Calculated properties

compound; space group; system; theory; result
IrNi3Si4; R3; Co substituting for Ni, 1 in 12; r2SCAN meta-GGA; "lattice parameter a 6.403 angstrom; lattice constant c 7.879 angstrom; mean dopant-site bond length (CN = 13) 2.583 angstrom; relative variation of the volume per atom -0.378 %"
Co2Pd9Au; P4/mmm; Fe substituting for Co, 1 out of 8; r2SCAN meta-GGA; "electronic density of states near the Fermi level (within about 0.4 eV) 0.865 states/eV per atom; spin polarisation in the vicinity of the Fermi level -38.66 %; net μ_spin per cell 29.76 μB; largest on-site spin moment 3.491 μB"
(11-20)-oriented Al2B3P4As surface; R3m; 6.9 Å thick film; r²SCAN+D4; E_surf 1.04 J m-2
(311)-oriented USi3 surface; Pm-3m; 12.0 Å thick film; r2SCAN meta-GGA; E_surf 1.83 J m-2